Computed values

| compound | space group | system | method | remark | d_min(Ga–O) at peak stress (neighbor pairs of the unstrained lattice) [Å] | max. Ga-O interatomic distance at max. stress (zero-strain neighbor list) [Å] |
|---|---|---|---|---|---|---|
| gallium oxide | C2/m | β-gallia-type structure, axes b < c < a, β = 104°, in hydrostatic tension | r2SCAN meta-GGA | past the first instability in r2SCAN | 1.88 | 2.21 |